{"compound": "intermediate formed when HfI4 undergoes gas-phase ligand exchange with BCl3 to yield HfClI3 and BCl2I", "system": "singlet, with both the old and the new bonds", "method": "ωB97M-V//ωB97X-D3(BJ)", "remark": "not checked against measurements", "enthalpy at 298 K relative to the separated reactants [kJ/mol]": -0.1}
{"compound": "product-side complex in the gas-phase protolytic ligand exchange ZrH2Cl2 + H2 → ZrH3Cl + HCl", "system": "singlet", "method": "r2SCAN-D4//ωB97X-D3(BJ)", "remark": "not checked against measurements", "enthalpy at 298 K relative to the separated reactants [kJ/mol]": 182.2}
{"compound": "product complex of the gas-phase protolysis InCp + HI → InI + CpH", "system": "singlet", "method": "ωB97M-V//ωB97X-D3(BJ)", "remark": "not checked against measurements", "enthalpy at 298 K relative to the separated reactants [kJ/mol]": -77.1}
{"compound": "pre-reactive complex for gas-phase ligand exchange between GaH2F and AlH3 to form GaH3 and AlH2F", "system": "singlet", "method": "PW6B95-D3(BJ)//ωB97X-D3(BJ)", "remark": "not checked against measurements", "enthalpy at 298 K relative to the separated reactants [kJ/mol]": -106.6}